DFT results

Formula	Space group	System	Functional	Result
orthorhombic CuSiV2	Ama2, No. 40	-	r2SCAN meta-GGA	density 6.352 g/cm³; mean distance to the nearest neighbour 2.362 Å; lattice constant a 4.432 Å; lattice constant b 6.697 Å; lattice constant c 6.817 Å; mean distance from the Si site to its 12 nearest neighbours 2.609 Å
monoclinic MoPt2S8Sn	P2/m, No. 10	-	r2SCAN+rVV10	density 5.981 g/cm³; mean distance to the nearest neighbour 2.412 Å; lattice constant a 6.202 Å; lattice constant b 3.524 Å; lattice constant c 10.94 Å; β of the conventional cell 90.76 °
hexagonal BaPdSb	P63/mmc, No. 194	-	r2SCAN meta-GGA	density 6.693 g/cm³; mean distance to the nearest neighbour 2.980 Å; lattice constant a 4.598 Å; lattice constant c 9.904 Å; mean distance from the Ba site to its 12 nearest neighbours 3.630 Å
monoclinic ReS3Se3Sn2	Cm, No. 8	-	r2SCAN+rVV10	density 6.215 g/cm³; mean distance to the nearest neighbour 2.522 Å; lattice constant a 12.45 Å; lattice constant b 3.451 Å; lattice constant c 10.39 Å; β of the conventional cell 115.1 °
monoclinic AsIn2P	Cm, No. 8	-	r2SCAN meta-GGA	density 5.143 g/cm³; mean distance to the nearest neighbour 2.583 Å
cubic BIr3Sm	Pm-3m, No. 221	under biaxial strain of +1.5% in the (001) plane	DFT (PBEsol)	density 16.10 g/cm³; mean distance to the nearest neighbour 2.285 Å; shortest distance from B to its first shell of neighbours 2.085 Å; longest distance from B to its first shell of neighbours 2.136 Å; strain normal to the (001) plane -0.909 %
cubic InLi2Pd	F-43m, No. 216	-	DFT (PBEsol)	density 6.216 g/cm³; mean distance to the nearest neighbour 2.732 Å; lattice constant a 6.310 Å; mean distance from the Pd site to its 8 nearest neighbours 2.732 Å
ZrCu3S4	P-43m	-1.5% biaxial strain in the (001) plane	r2SCAN meta-GGA	density 4.095 g/cm³; mean distance to the nearest neighbour 2.388 Å; shortest distance from Cu to its first shell of neighbours 2.386 Å; longest distance from Cu to its first shell of neighbours 2.388 Å; strain normal to the (001) plane 0.470 %
Pd2AlSi	P21/c	-	r2SCAN meta-GGA	density 7.398 g/cm³; mean distance to the nearest neighbour 2.456 Å; lattice constant a 6.721 Å; lattice constant b 6.331 Å; lattice constant c 5.653 Å; β of the conventional cell 90.02 °
rhombohedral AsGaNi2O6	R3, No. 146	-	r2SCAN meta-GGA	density 6.239 g/cm³; mean distance to the nearest neighbour 1.892 Å; lattice constant a 4.987 Å; lattice constant c 13.27 Å; mean distance from the As site to its 6 nearest neighbours 1.865 Å
orthorhombic GaNaSTe	Ima2, No. 46	at 4.5 gigapascals	HSE06 hybrid DFT	density 4.731 g/cm³; mean distance to the nearest neighbour 2.551 Å; mean distance from the Na site to its 4 nearest neighbours 3.078 Å
monoclinic Al3Cu7	Cm, No. 8	-	DFT (PBEsol)	density 7.057 g/cm³; mean distance to the nearest neighbour 2.492 Å; lattice constant a 15.01 Å; lattice constant b 2.808 Å; lattice constant c 6.021 Å; β of the conventional cell 102.8 °